We ran r²SCAN+rVV10 on the etch step (*Ge)3GeCl + HCl(g) → (*Ge)2GeCl2 + *GeH (HCl breaking the Ge-Ge back bond) on slab of Ge(111) whose top-layer atoms are each capped with one H (1.25 nm² cell) and found that its r(Ge–Cl) (newly formed bond, product) is 2.20 angstrom and its r(Ge–H) (newly formed bond, product) is 1.55 angstrom.